[rev-vdW-DF2] amorphous SiO2 with 4.1 OH per nm², band of the rock of CH3 bonded to N (the lower in wavenumber of 2 such; one mode per cell) at the reacting site after the step (O)2Hf(NEtMe)2* + H2O → (O)2Hf(NEtMe)(OH)* + HNEtMe (earlier: Hf(NEtMe)4 binds at O-H and loses NEtMe as HNEtMe, then the grafted group loses NEtMe as HNEtMe to another O-H), 1.5 nm² cell (remark: not checked against measurements; one small patch, and a learned potential made the glass; the product may have lower forms): integrated IR absorption intensity per cell, polarised along the surface normal = 0.9 km/mol